DFT results

At the PBE level, the (11-20) face of intermetallic TlBi₂ [P6/mmm] (t_film = 8.6 Å) shows a mean nearest-neighbour distance of 3.296 Å, a film thickness t from the outermost nuclear positions of 5.752 Å and a min. internuclear distance of 3.212 Å.
According to vdW-DF-cx, palladium selenide (PdSe₂) [Pa-3] has a density of electronic states g(E) within roughly 0.4 eV on either side of the Fermi level of 0.568 states/eV per atom.
At the AM05 level, scandium aluminum nitride (Sc₂AlN₃) [Immm] (-1.5% biaxial epitaxial strain on (001), i.e. {110} referred to the cubic parent cell) shows a calculated largest energy gap near the Fermi level of 0.260 eV and a calculated electronic gap between occupied and empty levels of 0.260 eV.
At the PBEsol level, a film with its surfaces parallel to the (100) planes of titanium oxide (TiO₂) (with a thickness of about 9 Å) shows an E_vac − E_CBM of 5.3 eV.
According to r²SCAN, Hg substituting for Au in Li2AuCd [Fm-3m] (12.5% Hg) has a lattice parameter a of 6.346 Å and an atomic volume change ΔΩ/Ω_0 of 1.067 %.
At the PBEsol level, the (11-20) surface of Al2AsSb [P3m1] (8.4 Å film) shows an E_vac − E_CBM of 3.9 eV.
According to HSE06@PBE, the (100) face of Na₃HF₂ [C2/m] (t_film = 5.0 Å) has an E_vac − E_CBM of 0.9 eV.
At the PBE level, the (101) surface of Mo2Co [I4/mcm] (3.7 Å film) shows a density of electronic states g(E) within roughly 0.2 eV on either side of the Fermi level of 1.538 states/eV per atom.